Calculated properties

formula	space group	system	method	substitution energy [eV]
In4AlSb5	F222	magnesium atom occupying an indium lattice site (site 2 of 2), 1 in 12	r²SCAN	0.20